| formula | symmetry | system | functional | remark | harmonic mean of the directional hole effective masses [m0] |
|---|---|---|---|---|---|
| NaBiAg2Cl6 | R3 | at 6 GPa | r2SCAN | doubtful | 5.096 |
| AgTl<sub>3</sub>H<sub>4</sub> | #44 | lattice parameters set to Cs<sub>3</sub>AgH<sub>4</sub> values | r2SCAN | - | 0.586 |
| HgAgKS<sub>2</sub> | #12 | (010)-plane biaxial strain: -3% | r2SCAN | doubtful | 0.306 |
| SnSi<sub>2</sub>O<sub>6</sub> | #21 | (001)-plane biaxial strain: -1.2% | mBJ | - | 2.442 |
| CH<sub>8</sub>N<sub>4</sub>O<sub>4</sub>S | #2 | pressure: 0.5 GPa | r2SCAN+rVV10 | doubtful | 5.018 |
| ordered GaI<sub>0.5</sub>Br<sub>0.5</sub> | #12 | - | rev-vdW-DF2 | - | 0.109 |
| BiAuO<sub>2</sub> | #194 | - | LDA | doubtful: the gap is so narrow that the bands may be inverted | 1.438 |
| C<sub>6</sub>H<sub>4</sub>Br<sub>2</sub>O<sub>2</sub>Se | #7 | pressure: 1 GPa | LDA | doubtful | 4.126 |
| MgHfO3 | P4mm | - | LDA+U | doubtful | 1.716 |
| C14H12F4Br2N2 | P21/c | - | rVV10 | doubtful: two programs disagree under rVV10 | 3.468 |
| CoTeCl | C2/m | - | rVV10 | doubtful | 1.917 |
| C<sub>3</sub>I<sub>3</sub>N<sub>3</sub> | #167 | - | r2SCAN+D3(BJ) | doubtful | 3.427 |
| zinc metastannate | #38 | - | HSE06 | doubtful | 1.450 |
| TiSi<sub>2</sub>O<sub>6</sub> | #5 | - | PBEsol | - | 2.742 |
| C<sub>8</sub>H<sub>7</sub>ClO<sub>2</sub>Ru | #2 | - | r2SCAN+rVV10 | doubtful | 7.358 |
| C<sub>4</sub>F<sub>6</sub> | #166 | - | HSE06+D3 | doubtful | 8.805 |